Q: What does r2SCAN meta-GGA give for Cs4PI (C2/m, No. 12)?
A: The cell volume per atom is 57.0 Å³ per atom.

Q: What does PET-MAD-S 1.6 (machine-learned potential) give for AlB2-type ZrB2 (shear strain of +3% between the [0001] and [1-100] directions)?
A: The lowest optical phonon frequency at Γ (imaginary shown as negative) is 404.9 cm^-1.

Q: What does DFT-LDA give for ZnCu6Ge (P-6m2, No. 187)?
A: The cell volume per atom is 11.6 Å³ per atom.

Q: What does r2SCAN meta-GGA give for In2V4CO (P-3m1, No. 164)?
A: The ab-plane electron-phonon resistivity at 300 K is 59.34 micro-ohm cm, the phonon contribution to the c-axis resistivity at 300 K is 71.68 micro-ohm cm, the λe-ph is 0.513 and the electronic mean free path ℓ at 300 K is 4.033 nm.

Q: What does r2SCAN meta-GGA give for AlGa4YN6 (P3m1, No. 156)?
A: The cell length a is 3.250 Å, the lattice constant c is 16.04 Å, the mass per unit volume is 5.421 g/cm³ and the mean distance to the closest neighbouring atom is 1.958 Å.

Q: What does DFT (PBEsol) give for SrTiV2O8 (P-3m1)?
A: The elastic stiffness c33 is 111.4 GPa, the elastic stiffness c44 is 25.94 GPa, the Poisson's ratio (Hill) is 0.327, the polycrystalline longitudinal sound velocity is 5.923 km s⁻¹, the transverse elastic wave velocity in the polycrystal is 3.006 km s⁻¹ and the Debye temperature from elastic wave velocities is 412.1 K.

Q: What does HSE06+BSE give for CdSiF6 (R-3, No. 148) ((10-10) plane strained biaxially by +2%, remaining dimensions unchanged)?
A: The ground-state direct-exciton binding energy is 1.641 eV, the lowest dipole-allowed exciton energy is 6.183 eV and the n at 589 nm including e–h interaction is 1.453.

Q: What does DFT (PBEsol) give for MgCdSi2P4 (I-4)?
A: The mh* (harmonic average over directions) is 0.343 m₀, the shear modulus (VRH average) is 36.23 GPa, the Young's modulus (Voigt–Reuss–Hill average) is 94.35 GPa, the elastic stiffness c11 is 121.0 GPa and the elastic stiffness c12 is 58.90 GPa.

Q: What does DFT (PBEsol) give for Zr5HfN6 (P4/mmm, No. 123)?
A: The cell volume per atom is 11.7 Å³ per atom.

Q: What does r2SCAN meta-GGA give for AlInScMg (Pmmm, No. 47)?
A: The λe-ph is 0.172 and the electronic mean free path ℓ at 300 K is 20.97 nm.

Task: estimate the MACE-MPA-0 (machine-learned potential) result for Rb2AgBr3Cl (Amm2).
Answer: cell volume per atom 40.1 Å³ per atom

Task: estimate the r²SCAN+rVV10 result for CoTiGe (P-62m, No. 189) (-2.4% [11-20] uniaxial strain).
Answer: N(E) within ~0.2 eV of EF 0.601 states/eV per atom, spin polarization near EF 17.82 %, maximum atom-resolved spin moment 0.630 Bohr magnetons, E_strain 5.140 meV per atom and uniaxial normal stress (compression negative) -5.105 GPa